Simulation summary

According to rev-vdW-DF2//r2SCAN+rVV10, tetrakis(dimethylamido)molybdenum adsorbed on β-Si3N4(0001) with 6.0 OH and 6.0 NH per nm² (1.50 nm² cell) (remark: not checked against measurements; the slab has a lower form) has a non-dissociative adsorption energy (negative if bound) of -0.80 eV.
At the r2SCAN+rVV10 level, the reaction Si-O + NH3 → Si-NH2 + H-O of one molecule with one Si-O bond in hydrogen-free silicon oxycarbide glass with 9 atomic percent carbon (simulated as Si42C10O64) (single 1.67 Å bond picked for low TS energy, attacked Si 4-fold coordinated by O, leaving O 2-fold coordinated by Si, bond angle at that O 158°) (remark: not checked against measurements; the glass is a bond-switching model; other bonds change too) shows a reactant complex energy with respect to the isolated molecule and the empty glass of -1.15 eV.
At the r2SCAN ΔSCF on r2SCAN+rVV10 geometries level, a surface Ti atom (bonded to 5 N, and to Cl of the adsorbate; 0.1 Å below the adsorbate-free surface's top heavy atom) beside intact adsorbed SiMe3Cl on clean (100) surface of TiN (adsorption density 0.86 nm⁻²) (remark: its lab check passed, but had no case like this; its calibration, in a metal, may not carry over; at best metastable, as a reacted form is lower) shows a Ti 2p3/2 binding energy (referenced to the Fermi level, calibrated to one measured line) of 454.82 eV.
At the r2SCAN level, W replacing Ga near the interface of an amorphous SiO2 layer on amorphous InGaZnO4 (a-InGaZnO4 side of interface 1, d = 6.1 Å) (remark: one site in one model; one charge is only metastable; the glass itself may hold the carrier; includes a wider rearrangement of the stack; an unsure charge correction; the same calculation in HSE06 missed its lab check) shows a (+3/+2) charge transition level above the VBM of amorphous InGaZnO4 of 1.85 eV.
At the scalar-relativistic r2SCAN level, an isolated pair of neutral Na and Mn atoms (lowest electronic state found, spin-unrestricted) shows an expectation value of the S² operator with the atoms 1 Å apart of 2.02, an expectation value of the S² operator with the atoms 1.1 Å apart of 2.17, an expectation value of the S² operator with the atoms 1.2 Å apart of 6.04, an expectation value of the S² operator with the atoms 1.3 Å apart of 6.06, an expectation value of the S² operator with the atoms 1.4 Å apart of 6.21 and an expectation value of the S² operator with the atoms 1.5 Å apart of 6.25.
At the PBE0-D3(BJ)//ωB97X-D3(BJ) level, the gas-phase reaction of Ru(CH2CHCHCH2)(CO)2 with SiH4 giving the oxidative-addition product RuH(CH2CHCHCH2)(SiH3)(CO)2 (remark: the same calculation in ωB97M-V missed its lab check on activation energies; a far lower saddle may exist) shows a 298 K enthalpy of the transition structure for elementary step 2 of 2 on the singlet PES relative to infinitely separated reactants of -83.8 kJ mol⁻¹.
According to transition-state theory on HSE06-D3(BJ)//r2SCAN+rVV10, the ligand transfer F* + Hhfac → hfac* + HF, which hands hfac to a top Al atom (originally bonded to 5 F) on glassy AlF3 (1.39 nm^2 surface supercell) (remark: r2SCAN+rVV10 missed its lab check on barriers; a higher saddle may lie on the way; a lower path may exist; one site of one small amorphous model; the barrier may be largely the molecule's release from another site; the products lie above the transition state) has a log10(k/s⁻¹) from the adsorbed state at 150 °C of -6.6, a log10(k/s⁻¹) from the adsorbed state at 250 °C of -2.7 and a log10(k/s⁻¹) from the adsorbed state at 350 °C of -0.1.
According to ωB97X-D3(BJ), the gas-phase oxidative-addition reaction [Ir(acac)(CO)] + CH3CH2I → [Ir(C2H5)(acac)I(CO)] (acac: acetylacetonate) has a molar reaction entropy ΔrS at T = 298 K and p = 1 bar of -183.0 J/(mol K) and a zero-point energy difference (products minus reactants) of 4.3 kJ mol⁻¹.
According to transition-state theory on r2SCAN+rVV10, pinacolborane adsorbed on clean (110) surface of tungsten (simulation cell cross-section 1.13 nm²) has an Arrhenius activation energy for molecular desorption (250 °C) of 2.27 eV, a log10 of the pre-exponential factor for molecular desorption in s⁻¹ at 250 °C of 17.7, a log10(k_des/s⁻¹) for molecular desorption at 150 °C of -9.3, a log10(k_des/s⁻¹) for molecular desorption at 250 °C of -4.1, a log10(k_des/s⁻¹) for molecular desorption at 350 °C of -0.6 and a log10(k_des/s⁻¹) for molecular desorption at 450 °C of 1.9.
According to ωB97X-D3(BJ), the gas-phase encounter complex of MoCl5 and HOSiH2OSiH2OH leading to Mo(OSiH2OSiH2OH)Cl4 and HCl (doublet; path: proton relay through the neighboring OH; second reactant: a molecular model of a pair of neighbouring silanols; surface modeled: silica) has an interatomic distance R(Mo-Cl) for the bond cleaved during the reaction of 2.29 Å, a Mo-Cl MBO (bond broken on reaction) of 1.07, a H-O distance (shorter bond that the reaction breaks) of 0.96 Å, a H-O Mayer bond order (shorter bond that the reaction breaks) of 0.94, a H-O distance (longer bond that the reaction breaks) of 0.98 Å and a H-O Mayer bond order (longer bond that the reaction breaks) of 0.86.
According to RPBE on r2SCAN+rVV10 geometries, one Nb atom on free-standing monolayer h-BN with a 21.8° tilt boundary of pentagons and heptagons, with B-B bonds (remark: the same calculation in r2SCAN+rVV10 missed its lab check) has a binding strength at the deepest site, measured from the isolated atom (positive if bound) of 1.02 eV, a ΔETS for atom permeation, referenced to the gas-phase atom of 1.34 eV, a most favorable site energy, adatom on the perfect sheet as reference of -0.56 eV and an energy difference between the penetration transition state and an adatom on the pristine sheet, positive if the transition state is higher of 1.80 eV.
According to ωB97M-V/SMD//B3LYP-D4, intermediate 1 in the scission of the Si-Ge bond of SiGe (cluster model SiH2(OH)-GeH3) by the HF2⁻ anion in an aqueous medium (3 further explicit waters, etchant at 1 mol/L, associative path; at this point: adduct) has a Si-Ge WBO (bond to leaving group) of 0.94, a q_IAO(central Si) of 0.93 e, an intrinsic atomic orbital (IAO) charge of the departing germanium of 0.14 e and a Si–F Wiberg index for the newly created bond of 0.39.